Task: estimate the r²SCAN result for SrGaSiH (P3m1, No. 156) (-2.4% isotropic strain within the (10-10) plane) (remark: without LO-TO splitting).
Answer: highest optical phonon frequency at Γ 1201 cm-1